Simulation summary

Formula & Space group & Case & Theory & Remark & Formation enthalpy [eV] \\
\hline
Ga2AlN2As & Pm & neutral N vacancy (site 4 of 4), 24-atom cell, from the pure elements & r²SCAN & - & 3.14 \\
SmTlS2 & #166 & neutral Tl-on-Sm antisite defect, 28-atom cell, chemical potentials of the pure elements & r²SCAN & doubtful: it includes the strain energy of another functional's geometry & 3.83 \\